Computed values

r²SCAN+rVV10 predicts that initially bare monoclinic ZrO2(-111), after adsorbing 1.5 HCl per nm² (1.33 nm² cell) (remark: from a provisional projection) has an ICOHP(H-O), mean for added H bonded to 1 O of -9.29 eV and an ICOBI_avg (H–O) for added H with 1 H–O bonds of 0.79.

r²SCAN+rVV10 predicts that amorphous HfO2 with 6.7 OH per nm², after adsorbing 0.8 HF per nm² (1.20 nm² cell) (remark: a rebuilt layer, which a real surface needn't reach; from a provisional projection; one patch of a glass that a learned potential made) has an ICOHP(H-O), mean for added H bonded to 1 O of -7.85 eV and an ICOBI_avg (H–O) for added H with 1 H–O bonds of 0.58.

r²SCAN+rVV10 gives a rearranged form of fluorinated β-Ga2O3(010), with terminal F and bridging F, after adsorbing 2.9 HF per nm² (1.37 nm² cell) (remark: a rebuilt layer, which a real surface needn't reach; from a provisional projection) an ICOHP(H-O), mean for added H bonded to 1 O of -8.67 eV and an ICOBI_avg (H–O) for added H with 1 H–O bonds of 0.70.

r²SCAN+rVV10 predicts that initially bare wurtzite ZnO(10-10), after adsorbing 6.0 HF per nm² (1.34 nm² cell) (remark: a rebuilt layer, which a real surface needn't reach; from a provisional projection) has an ICOHP(H-O), mean for added H bonded to 1 O of -9.09 eV and an ICOBI_avg (H–O) for added H with 1 H–O bonds of 0.72.